First-principles data

Tungsten substituting for indium (WIn) in IGZO (InGaZnO4) [R3m] (on 1 of 4 sublattice sites) was studied in r²SCAN+rVV10, where its cell spin magnetic moment equals 2.902 μB and its maximum site-projected spin moment equals 1.636 μB. A neutral Mg-on-Na antisite (site 3 of 4) in Na4MgSi2Se6 [C2] (26-atom cell) was studied in TASK, where its cell spin magnetic moment equals 0.994 μB and its maximum site-projected spin moment equals 0.097 μB.